crystal, symmetry, system, theory, result
NiAs-type ScTe, P63/mmc, -, r2SCAN+rVV10, average DOS within approximately ±0.4 eV of the Fermi level 0.731 states/eV per atom
monoclinic Mg4MnNi7, "P2/m, No. 10", two solute atoms far from each other, DFT (PBEsol), average DOS within approximately ±0.4 eV of the Fermi level 0.820 states/eV per atom; maximum spin magnetic moment on a single atom 2.846 μ_B; pair interaction energy E_int (negative values indicate attraction) -0.019 eV